Simulation summary

Q: What does DFT-HSE06 give for Fe3Pt4PdNi4 (space group Pm)?
A: The N(E) within ~0.4 eV of E$_F$ is 0.283 states/eV per atom, the spin polarization near E$_F$ is -29.00 % and the largest local spin magnetic moment μ$_{spin}$ is 3.674 Bohr magnetons.